polar o-phase of HfO2 (Pca2₁), (111) film, ε_biax = -1%, homogeneous ferroelectric switching, oxygen-crossing path, Pbcm intermediate structure / LDA (remark: not checked against measurements) / switching barrier: 162.9 meV per formula unit / spontaneous polarization (half the charge switched along c): 66.5 μC/cm²
polar orthorhombic (Pca21) ZrO2 with Al on 6.25% of the cation sites, compensating vacancies on 1.56% of the O sites and uncompensated vacancies on 3.12% of the O sites, stress-free, one quasi-random Zr30Al2O61 cell, uniform polarization reversal through the tetragonal structure / HSE06 on r2SCAN+rVV10 geometries (remark: not checked against measurements) / switching barrier: 69.7 meV per formula unit
Pca2₁ ZrO2 with an uncompensated oxygen-vacancy concentration of 1.56% of the O sublattice, mechanically free Zr32O63 cell, single-domain switching by way of Pbcm, oxygen traversing the cation layers / GGA-PBEsol (remark: not checked against measurements) / switching barrier: 124.1 meV per formula unit / energy of the reversed state relative to the start, with the dopants left in place: 0.1 meV per formula unit / spontaneous polarization (half the charge switched along c): 65.3 μC/cm²
polar Pca2₁ HfO2 containing Ni on 3.12% of cation sites together with compensating O-site vacancies on 1.56% of O sites, stress-free boundary conditions, one quasirandom Hf31NiO63 simulation cell, whole-cell polarization switching that swaps polar and spacer layers / r2SCAN+rVV10 (remark: not checked against measurements; another path to the same state is lower) / switching barrier: 99.0 meV per formula unit
wurtzite GaN with Sc on 8.33% of the cation sites, (0001) film at -2% biaxial strain, one quasi-random Ga44Sc4N48 cell, lowest unconstrained path found for polarization reversal in 48 formula units / GGA-PBEsol (remark: not checked against measurements) / switching barrier: 111.6 meV per formula unit
Cr-substituted wurtzite AlN (16.7% cation-site substitution), zero stress, single Al40Cr8N48 SQS, lowest-energy unconstrained switching path found, 48 f.u. reversed / LDA (remark: not checked against measurements; an electronic state is unsure) / switching barrier: 78.9 meV per formula unit
polar Pca2₁ HfO2 with cation-site fractions of 12.5% Y and 12.5% Ta, stress-free, single Hf24Y4Ta4O64 special quasirandom structure, collective polarization reversal through the nonpolar tetragonal intermediate / r²SCAN (remark: not checked against measurements) / switching barrier: 54.2 meV per formula unit / energy of the reversed state relative to the start, with the dopants left in place: -2.5 meV per formula unit / spontaneous polarization (half the charge switched along c): 50.8 μC/cm²
wurtzite AlN with In on 16.7% of the cation sites, with the dopants filling adjacent basal planes in turn, stress-free, Al40In8N48 cell, uniform polarization reversal through the layered hexagonal structure / r2SCAN+rVV10 (remark: not checked against measurements) / switching barrier: 323.3 meV per formula unit / energy of the reversed state relative to the start, with the dopants left in place: 0.1 meV per formula unit / spontaneous polarization (half the charge switched along c): 132.7 μC/cm²
lithium- and vanadium-codoped wurtzite AlN, with 4.17% and 4.17% of cation sites occupied, respectively, stress-free, one Al44Li2V2N48 SQS, homogeneous ferroelectric reversal along the path through the layered-hexagonal nonpolar reference / r2SCAN+rVV10 (remark: not checked against measurements) / switching barrier: 167.9 meV per formula unit / energy of the reversed state relative to the start, with the dopants left in place: 5.0 meV per formula unit / spontaneous polarization (half the charge switched along c): 133.8 μC/cm²
polar Pca2₁ HfO2 containing Ca on 3.12% of cation sites together with compensating O-site vacancies on 1.56% of O sites, (001) film, equibiaxial strain -2%, one SQS realization (Hf31CaO63), lowest unconstrained path found for polarization switching in 32 f.u. / GGA-PBEsol (remark: not checked against measurements) / switching barrier: 28.6 meV per formula unit
wurtzite GaN with Y on 8.33% of the cation sites, (0001) film at +1% biaxial strain, one quasi-random Ga44Y4N48 cell, lowest unconstrained path found for polarization reversal in 48 formula units / r2SCAN+rVV10 (remark: not checked against measurements) / switching barrier: 96.0 meV per formula unit
polar orthorhombic (Pca21) Hf0.5Zr0.5O2 with Dy on 12.5% of the cation sites and compensating vacancies on 3.12% of the O sites, stress-free, one quasi-random Hf14Zr14Dy4O62 cell, uniform polarization reversal with oxygen crossing the cation planes, through Pbcm / GGA-PBEsol (remark: not checked against measurements) / switching barrier: 163.2 meV per formula unit / energy of the reversed state relative to the start, with the dopants left in place: 21.9 meV per formula unit / spontaneous polarization (half the charge switched along c): 70.1 μC/cm²
polar Pca2₁ ZrO2 with cation-site fractions of 6.25% In and 6.25% Nb, zero stress, one Zr28In2Nb2O64 SQS supercell, coherent switching, oxygen moving across the cation planes, Pbcm pathway / LDA (remark: not checked against measurements) / switching barrier: 124.5 meV per formula unit / energy of the reversed state relative to the start, with the dopants left in place: 1.1 meV per formula unit / spontaneous polarization (half the charge switched along c): 66.2 μC/cm²
w-AlN with 18.8% Ge and 6.25% compensating vacancies on the cation sublattice, stress-free, one Al36Ge9N48 SQS, homogeneous ferroelectric reversal along the path through the layered-hexagonal nonpolar reference / r²SCAN (remark: not checked against measurements) / switching barrier: 234.8 meV per formula unit / energy of the reversed state relative to the start, with the dopants left in place: 10.3 meV per formula unit / spontaneous polarization (half the charge switched along c): 135.6 μC/cm²
polar Pca2₁ HfO2 containing Ba on 3.12% of cation sites together with compensating O-site vacancies on 1.56% of O sites, (001) film, +1% biaxial strain, Hf31BaO63 SQS cell, homogeneous polarization switching with polar and spacer layers interchanged / r2SCAN+rVV10 (remark: not checked against measurements) / switching barrier: 40.3 meV per formula unit / energy of the reversed state relative to the start, with the dopants left in place: 25.0 meV per formula unit / spontaneous polarization (half the charge switched along c): 45.8 μC/cm²
polar orthorhombic (Pca21) HfO2 with Sr on 3.12% of the cation sites and compensating vacancies on 1.56% of the O sites, stress-free, one quasi-random Hf31SrO63 cell, lowest unconstrained path found for polarization reversal in 32 formula units / r²SCAN (remark: not checked against measurements) / switching barrier: 60.5 meV per formula unit